At the r2SCAN+rVV10 level, the reaction BuPO3H2 → O2P(OH)Bu* + H* (by O-H scission; BuPO3H2 = butylphosphonic acid) on OH-terminated amorphous Al₂O₃ (7.2 OH nm⁻²) (slab cell with a surface area of 1.11 nm²) (remark: one patch of a glass that a learned potential made; other bonds change too; the slab has a lower form) shows a Bader charge of the reacting Al atom at the transition state of 2.61 e and a Bader charge of the reacting H atom at the transition state of 0.64 e.